Simulation summary

With r2SCAN+rVV10, we obtain for Sr2YScAg4Zn2 [C222] a D(E) averaged from about 0.2 eV below to about 0.2 eV above EF of 0.830 states/eV per atom.